DFT results

With PBEsol, we obtain for SrCuLaSe3 (space group P21/m) (remark: doubtful) a hole mass (harmonic mean over directions) of 1.090 m_e. With PET-OMat-S (machine-learned potential), we obtain for ordered Ba0.5Ca0.5AuAg (space group C2/m) a volume of 26.6 Å³/atom.